HSE gives Hf3OS5 (space group P21/m) (carriers: electrons) a minimum vertical separation between the two lowest conduction bands near the CBM (HSE06, up to 5 eV) of 0.00 eV and a HSE06-calculated limited DOS effective mass of electrons of 1.21 m0.